Calculated properties

| formula | symmetry | functional | daylight through a 10 nm film [%] |
|---|---|---|---|
| BaGa4Ge3 (barium gallium germanide) | No. 123 | r2SCAN | 17 |